orthorhombic Mn2Co2N in Cmmm, No. 65, uniaxial [100] strain of +1% by PBEsol -> net magnetic moment μ 1.40 μ_B/atom
rhombohedral CoPt2NiSi2 in R-3m, No. 166 by LDA -> net magnetic moment μ 0.30 μ_B/atom
Tl2NiSi2O6 in Fdd2 by r²SCAN -> net magnetic moment μ 0.18 μ_B/atom
tetragonal La5Co4HgGa15 in I4mm, No. 107 by PBE -> net magnetic moment μ 0.00 μ_B/atom
orthorhombic CrTi2HfN4 in Pmmm, No. 47, -2% biaxial strain parallel to (001) by rVV10 -> net magnetic moment μ 0.20 μ_B/atom
orthorhombic Co2PtPd in Cmmm, No. 65, +2% strain along [001], no Poisson relaxation by PBE -> net magnetic moment μ 1.14 μ_B/atom
trigonal FeNiSbI in P3m1, No. 156, constrained to the FeNiSbBr lattice by PBE -> net magnetic moment μ 0.31 μ_B/atom
magnesioferrite (MgFe2O4) by LDA (remark: not the ground state) -> net magnetic moment μ 1.38 μ_B/atom [measured: saturation moment per atom = 0.157 μB (spinel, extrapolated to 0 K)]